DFT results

At the LDA level, a perovskite cell of 8 SrTiO3 units with 1 of its strontium atoms replaced by barium (cell relaxed at zero pressure) (remark: not checked against measurements) shows an energy of formation from the perovskites, 0.875 SrTiO3 + 0.125 BaTiO3 of 13.9 meV per formula unit.